First-principles data

r2SCAN gives trigonal Y2CF2 [P-3m1] a density of 5.15 g/cm³, an energy above competing phases of -105 meV/atom and a cohesive energy of 6.23 eV/atom.
In experiments on Ga2ZnS4 (phase not stated), the density is 3.8 g/cm³ (defect chalcopyrite structure uncertain). r2SCAN gives defect stannite Ga2ZnS4 a density of 3.80 g/cm³ and an energy above competing phases of 9 meV/atom.
r2SCAN gives orthorhombic Na-Pt-Cu-Sn compound Na2PtCuSn2 [Cccm] a density of 7.36 g/cm³, an energy above competing phases of 31 meV/atom, a cohesive energy of 3.37 eV/atom and a states at Fermi level of 0.27 per eV per atom.
r2SCAN+U+rVV10 gives Cu(NO3)2 [P21/c] a density of 3.10 g/cm³ and an energy above competing phases of -74 meV/atom.
r2SCAN gives orthorhombic BaAlTaO5 (barium aluminum tantalum oxide) [Cmce] a density of 6.68 g/cm³, an energy above competing phases of 46 meV/atom and a cohesive energy of 6.74 eV/atom.
r2SCAN+rVV10 gives tetragonal Cu3Ga4Se8 (copper gallium selenide) [P-4] a density of 5.48 g/cm³, an energy above competing phases of 8 meV/atom, a cohesive energy of 3.63 eV/atom and a states at Fermi level of 0.44 per eV per atom.
r2SCAN+rVV10 predicts that Cs7K2Ag3As2I6 [R-3m] has a density of 4.71 g/cm³, an energy above competing phases of 23 meV/atom and a cohesive energy of 2.81 eV/atom.
r2SCAN gives tetragonal NiAs2O4 [P42/mbc] a density of 4.74 g/cm³, an energy above competing phases of -35 meV/atom and a cohesive energy of 4.38 eV/atom.
r2SCAN gives cubic Mo3Ga2C (molybdenum gallium carbide) [P4132] a density of 9.11 g/cm³, an energy above competing phases of 107 meV/atom, a cohesive energy of 5.10 eV/atom and a states at Fermi level of 0.62 per eV per atom.
r2SCAN gives RbYTi2O6 [P4/mmm] a density of 4.09 g/cm³, an energy above competing phases of 6 meV/atom and a cohesive energy of 6.44 eV/atom.
r2SCAN gives LaYN2 [Pnma] a density of 5.52 g/cm³ and a cohesive energy of 6.04 eV/atom.
r2SCAN+rVV10 predicts that triclinic NaSiTe2 [P-1] has a density of 4.01 g/cm³, an energy above competing phases of 0 meV/atom and a cohesive energy of 3.27 eV/atom.
In the lab, FeP2 (Pnnm) shows a density of 5.07 g/cm³ (X-ray). r2SCAN gives marcasite-type FeP2 [Pnnm] a density of 5.20 g/cm³, an energy above competing phases of -38 meV/atom and a cohesive energy of 4.25 eV/atom.
r2SCAN+rVV10 gives monoclinic RbC8Te [C2/m] a density of 3.03 g/cm³, an energy above competing phases of 65 meV/atom, a cohesive energy of 6.64 eV/atom and a states at Fermi level of 0.14 per eV per atom.
r2SCAN gives MgHf2TiN4 [P4/mmm] a density of 9.35 g/cm³, an energy above competing phases of 26 meV/atom, a cohesive energy of 6.58 eV/atom and a states at Fermi level of 0.21 per eV per atom.
r2SCAN+rVV10 gives SnSi5 [C2/m] a density of 3.20 g/cm³, an energy above competing phases of 60 meV/atom and a cohesive energy of 4.53 eV/atom.
r2SCAN gives cubic CuSbF6 [Fm-3m] a density of 3.79 g/cm³, an energy above competing phases of 62 meV/atom and a cohesive energy of 3.64 eV/atom.
r2SCAN+U predicts that monoclinic Ca8Ni15SiO40 [Pm] has a density of 3.78 g/cm³ and an energy above competing phases of 141 meV/atom.
r2SCAN+rVV10 predicts that Ba2SrGe2Si2Se [Ima2] has a density of 4.56 g/cm³, an energy above competing phases of 17 meV/atom and a cohesive energy of 4.35 eV/atom.
r2SCAN predicts that monoclinic Ba5Ag6C32 (barium silver carbide) [P2/m] has a density of 4.26 g/cm³, an energy above competing phases of 14 meV/atom, a cohesive energy of 6.41 eV/atom and a states at Fermi level of 0.23 per eV per atom.
r2SCAN gives cubic In2Mg3Si3O12 [Ia-3d] a density of 4.51 g/cm³, an energy above competing phases of 109 meV/atom and a cohesive energy of 5.56 eV/atom.
r2SCAN+rVV10 gives rhombohedral CH4S6 [R3] a density of 1.75 g/cm³, an energy above competing phases of 21 meV/atom and a cohesive energy of 3.32 eV/atom.
r2SCAN predicts that trigonal AgMg2InO4 (silver magnesium indium oxide) [P-3m1] has a density of 5.26 g/cm³, an energy above competing phases of 38 meV/atom and a cohesive energy of 4.58 eV/atom.
r2SCAN gives tetragonal BaNiC2 (barium nickel carbide) [P4/mmm] (no spin) a density of 4.31 g/cm³, a cohesive energy of 5.60 eV/atom and a states at Fermi level of 0.131 per eV per atom.